Computed values

According to r²SCAN, TiNiRh4Zn2 [P4/mmm] has a density of states at the Fermi level of 0.22 per eV per atom.

At the r²SCAN level, MgZr2N3 [Pnma] shows a density of states at the Fermi level of 0.16 per eV per atom.

At the r²SCAN level, orthorhombic Ni-In compound NiIn2 [Fddd] shows a density of states at the Fermi level of 0.36 per eV per atom.

At the r²SCAN level, BaAuZn3 [I4mm] shows a density of states at the Fermi level of 0.50 per eV per atom.